Calculated properties

| Formula | Symmetry | Method | Remark | Energy of mixing from NiPt and CoPt in the C2/m structure [meV/atom] |
|---|---|---|---|---|
| Co3NiPt4 | P1 | HSE06 | doubtful: it includes the strain energy of another functional's geometry | -16.70 |